Computed values

Calculations on the (110) surface plane of NiPd2Zn [P4/mmm, No. 123] with r2SCAN yield a surface energy σ of 1.5 J/m2.
Calculations on the (105) surface plane of Ba3Cd2Sc2P2O5 [I4/mmm, No. 139] with r2SCAN yield a surface energy σ of 0.8 J/m2.
With r2SCAN, we obtain for the (11-22) surface plane of Ca5Cr3O13 [P6_3/m, No. 176] a surface energy σ of 0.7 J/m2.
Calculations on the (100) surface plane of HfTaN3 [Pnma, No. 62] with r2SCAN yield a surface energy σ of 1.8 J/m2.
With r2SCAN, we obtain for the (10-10) surface plane of K5BaNb6O18 [P-3m1, No. 164] a surface energy σ of 0.9 J/m2.
With PBEsol, we obtain for the (001) surface plane of CoBe3O [P-4m2, No. 115] (spin-unpolarized) a surface energy σ of 1.9 J/m2.
With r2SCAN, we obtain for the (100) surface plane of Zr3O [Cmmm, No. 65] a surface energy σ of 1.9 J/m2.
With r2SCAN, we obtain for the (001) surface plane of Zr2VMo5N3 [P4/mmm, No. 123] a surface energy σ of 1.8 J/m2.
Calculations on the (11-22) surface plane of Nb2Mn3Si [P6_3/mmc, No. 194] with r2SCAN yield a surface energy σ of 2.3 J/m2.
With r2SCAN, we obtain for the (111) surface of MnFe3 [Fm-3m] a surface energy σ of 2.2 J/m2.
Calculations on the (310) surface of MgTe [I-43m] with r2SCAN+rVV10 yield a surface energy σ of 0.3 J/m2.
Calculations on the (10-11) surface of Ce2H4Se [R-3m] with r2SCAN yield a surface energy σ of 0.7 J/m2.
With r2SCAN+rVV10, we obtain for the (101) surface plane of LaMnSbTe [P4/nmm, No. 129] a surface energy σ of 0.7 J/m2.
Calculations on the (103) surface plane of Y2Fe3CoGe4 [P-4m2, No. 115] with r2SCAN yield a surface energy σ of 1.2 J/m2.
With r2SCAN, we obtain for the (231) surface plane of HfTi5Cr6Ge6 [Amm2, No. 38] a surface energy σ of 1.8 J/m2.
Calculations on the (221) surface plane of NiBe [P2_13, No. 198] (spin-unpolarized) with r2SCAN yield a surface energy σ of 2.5 J/m2.
Calculations on the (010) surface of Ga3VO7 [C2] with r2SCAN yield a surface energy σ of 1.0 J/m2.
With r2SCAN, we obtain for the (10-14) surface plane of Be5B12 [R3m, No. 160] a surface energy σ of 1.5 J/m2.
Calculations on the (122) surface plane of HfTi2Cr3Ge3 [Amm2, No. 38] with r2SCAN yield a surface energy σ of 1.9 J/m2.
Calculations on the (011) surface of MoAgAsS [Pmn21] with r2SCAN+rVV10 yield a surface energy σ of 1.1 J/m2.
With r2SCAN+rVV10, we obtain for the (0001) surface plane of ScZr2NbFe8 [P3m1, No. 156] a surface energy σ of 2.6 J/m2.
Calculations on the (013) surface plane of CrTh2N3 [Immm, No. 71] with PBEsol yield a surface energy σ of 1.8 J/m2.
Calculations on the (01-11) surface plane of Ni5P4 [P3m1, No. 156] (spin-unpolarized) with r2SCAN yield a surface energy σ of 0.9 J/m2.
With r2SCAN, we obtain for the (110) surface plane of Na3Co4Sn13 [Pm-3n, No. 223] (spin-unpolarized) a surface energy σ of 0.7 J/m2.
Calculations on the (11-20) surface plane of Li6Ni2CuN3 [R-3, No. 148] with r2SCAN yield a surface energy σ of 0.5 J/m2.
Calculations on the (010) surface plane of V6Fe12Ga5Ge [Cmmm, No. 65] with r2SCAN yield a surface energy σ of 2.2 J/m2.
Calculations on the (10-14) surface plane of TiCr3Al2 [P-3m1, No. 164] with r2SCAN yield a surface energy σ of 1.9 J/m2.
Calculations on the (11-1) surface plane of Li3HTeO5 [P-1, No. 2] with r2SCAN yield a surface energy σ of 0.6 J/m2.
Calculations on the (210) surface of MgAl6As4Te4 [F-43m] with r2SCAN (remark: perhaps lowered by a distortion) yield a surface energy σ of 0.7 J/m2.
Calculations on the (101) surface plane of PbGeAs2 [I-42d, No. 122] with r2SCAN+rVV10 (remark: perhaps lowered by a distortion) yield a surface energy σ of 0.4 J/m2.
With r2SCAN+rVV10, we obtain for the (10-15) surface plane of GdIBr [P6_3mc, No. 186] (remark: may be polar) a surface energy σ of 0.4 J/m2.
Calculations on the (100) surface plane of Cs2HgSnTe4 [I-42m, No. 121] with r2SCAN+rVV10 yield a surface energy σ of 0.3 J/m2.